First-principles data

## zinc blende indium phosphide, O_{P}-S_{P} complex, charge +1, spin 1/2, about Cs symmetry, nucleus: In with 1 O at 2.30 Å and 3 P at 2.57 to 2.59 Å, 3.74 Å from the atom with the most spin, mean of 2 alike
DD-PBE0 on HSE06 geometries results
remark: this charge is never the stable one; the isotropic part lacks core polarization
isotropic ¹¹⁵In hyperfine coupling a: 565 MHz
axial ¹¹⁵In hyperfine coupling b (A∥ = a + 2b): 22.2 MHz

## bixbyite indium oxide (Ia-3), point defect Hg_{In}, charge 0, spin 1/2, on the In site with 6 O at a mean 2.19 Å, about C2 symmetry, nucleus: In with 6 O at 2.11 to 2.22 Å, 4.17 Å from the atom with the most spin, mean of 2 alike
r²SCAN on HSE06 geometries results
remark: the isotropic part lacks core polarization
isotropic ¹¹⁵In hyperfine coupling a: -25.1 MHz
axial ¹¹⁵In hyperfine coupling b (A∥ = a + 2b): -0.49 MHz

## InGaZnO4 (IGZO) (P2/m), N_{O}-V_{In} complex, Ga and Zn ordered in rows, charge +1, spin 1/2, on the In site with 6 O at a mean 2.19 Å and the O site with 1 Ga and 3 In at a mean 2.15 Å, about C1 symmetry, nucleus: In with 6 O at 2.08 to 2.44 Å, 3.32 Å from the atom with the most spin
HSE06 hybrid DFT results
remark: the isotropic part lacks core polarization
isotropic ¹¹⁵In hyperfine coupling a: 88.4 MHz
axial ¹¹⁵In hyperfine coupling b (A∥ = a + 2b): 5.77 MHz

## monoclinic gallium oxide, Fe_{Ga}-In_{Ga} complex, charge +1, spin 2, on the Ga site with 6 O at a mean 2.00 Å and the Ga site with 6 O at a mean 2.00 Å, about C1 symmetry, nucleus: In with 6 O at 2.06 to 2.21 Å, part of the defect, 3.12 Å from the atom with the most spin
HSE06 hybrid DFT results
remark: the ground state is unsure; the isotropic part lacks core polarization
isotropic ¹¹⁵In hyperfine coupling a: 18.5 MHz
axial ¹¹⁵In hyperfine coupling b (A∥ = a + 2b): 1.14 MHz